ScFe4B2 in Cmmm by r²SCAN -> unscreened Drude plasma energy 4.49 eV, smallest principal Drude plasma energy ħω_p 3.93 eV, lowest bulk plasmon energy 19.21 eV, localized surface plasmon resonance quality factor −ε_1/ε_2 at 633 nm 0.15, fraction of incident sunlight absorbed by an opaque specimen 38 %, fraction of daylight transmitted by a 10-nm-thick film 23 %
Co2VSi in P4/mmm by r²SCAN -> L* 79, CIELAB red-green coordinate a* -2, CIE b* -2, C* (CIELAB color) 3
Rh2In2Ga in Immm by r²SCAN -> formation enthalpy -0.52 eV atom⁻¹
ErCo2Si2 in I4/mmm by r²SCAN -> mean Bader effective charge Q_B of Er 1.65 e, mean Bader effective charge Q_B of Co -0.66 e, mean Bader effective charge Q_B of Si -0.16 e
K2TlTiCl6 in P-1 by r2SCAN+U+rVV10 -> Ti spin moment magnitude (with SOC) 0.83 μB, net spin moment with SOC 1.00 μB per formula unit
Ho2Ni3B6 in Cmmm by r²SCAN -> ρλ figure of merit along the worst transport axis 24.5 ×10⁻¹⁶ Ω m², transport spin polarization 8 %
CsGaCrF6 in Imma by r2SCAN+U shifted to the HSE06 gap -> threshold energy for direct absorption of 1 per micrometer 3.22 eV, theoretical absorption threshold measured from the band-gap energy 0.47 eV, threshold energy for direct absorption of 10 per micrometer 8.96 eV, direct absorption coefficient at 589 nm 0.00 per μm, ideal solar cell efficiency η (thickness L = 0.5 μm, direct absorption) 2.3 %
PuPO in Cmcm by r²SCAN -> magnetization M 1.57 Bohr magnetons per atom
Ba2Ca2P2S in I4/mmm by r2SCAN+rVV10 -> magnitude of the Ca quadrupole coupling constant 6.16 MHz, position of the highest-frequency peak in the calcium NQR spectrum 1.31 MHz, phosphorus electric field gradient (V_zz) -3.12 ×10²¹ V/m², EFG asymmetry parameter η at the P site 0.00, sulfur electric field gradient (V_zz) 2.20 ×10²¹ V/m², EFG asymmetry parameter η at the S site 0.00
La3MgO in Pmmm by r2SCAN+rVV10 -> formation enthalpy -1.24 eV atom⁻¹
CmTe2O5Br in I4/mmm by HSE -> theoretical direct band gap 3.65 eV, bandgap calculated with spin–orbit coupling (SOC) 3.42 eV
yttrium oxide nitrate in Pcca by r²SCAN -> r2SCAN-calculated gap in the absence of spin-orbit effects 3.30 eV
Cs2NaCeCl6 in Fm-3m by r2SCAN+U -> cesium electric field gradient (V_zz) 0.00 ×10²¹ V/m², sodium electric field gradient (V_zz) 0.00 ×10²¹ V/m², cerium electric field gradient (V_zz) 0.00 ×10²¹ V/m², chlorine electric field gradient (V_zz) 2.05 ×10²¹ V/m², EFG asymmetry parameter η at the Cl site 0.00, magnitude of the Cl quadrupole coupling constant 4.06 MHz
calcium dioxide in I4/mmm by r2SCAN shifted to the HSE06 gap -> refractive index perpendicular to the c axis at 589 nm 1.73, refractive index along the c axis at 589 nm 1.91; vs measured: refractive index 1.895 (tetragonal, at 589 nm)
Ca2Pd4Al3 in Cmce by r²SCAN -> palladium 4d occupation number per atom 9.4, centre of gravity of the occupied Pd 4d states with respect to the Fermi energy -3.55 eV, aluminum 3p occupation number per atom 2.3, centre of gravity of the occupied Al 3p states with respect to the Fermi energy -2.99 eV
Sn2Si2O7 in P-1 by r²SCAN -> bulk modulus −V(∂P/∂V) 101 GPa